Simulation summary

Compound	Space group	Theory	Result
Zn4Cu2Ru2La3	Immm	r²SCAN	formation energy from the elements -0.26 eV atom⁻¹
1T-ZrTe2	P-3m1	optB86b-vdW	exfoliation energy 27.2 meV Å⁻²